Calculations on a small electron polaron in BiSb₃Se₆ (#11) with r2SCAN+rVV10 (remark: no self-trapped carrier was found) yield a trapping energy E_trap of 0.00 eV.

Calculations on a small electron polaron in ZnWO₃F₂ (#63) with DFT (r2SCAN) yield a trapping energy E_trap of 0.40 eV, a level depth from the CBM (E_CBM − E) of 1.21 eV, a lattice distortion energy of 0.81 eV and an activation energy for hopping of 0.04 eV.

With DFT (r2SCAN), we obtain for a self-trapped hole in Ba2VN3 (Cmce) (remark: no self-trapped carrier was found) a trapping energy E_trap of 0.00 eV.

Calculations on a small electron polaron in Y(SeO₃)F (#11) with DFT (r2SCAN) yield a trapping energy E_trap of 1.41 eV, a level depth from the CBM (E_CBM − E) of 3.78 eV, a lattice distortion energy of 2.37 eV and an activation energy for hopping of 0.76 eV.

With r2SCAN+rVV10, we obtain for a small hole polaron in BaGe₂As₂ (#105) (remark: no self-trapped carrier was found) a trapping energy E_trap of 0.00 eV.

With DFT (r2SCAN), we obtain for a small hole polaron in high-temperature BaSiO₃ a trapping energy E_trap of 0.98 eV, an energy level above the valence band maximum of 2.52 eV and a lattice distortion energy of 1.54 eV.

With DFT (r2SCAN), we obtain for a self-trapped hole in delafossite AgScO2 (R-3m) (remark: no self-trapped carrier was found) a trapping energy E_trap of 0.00 eV.

With r2SCAN+rVV10, we obtain for a small electron polaron in Y₂TeSe₂ (#71) (remark: no self-trapped carrier was found) a trapping energy E_trap of 0.00 eV.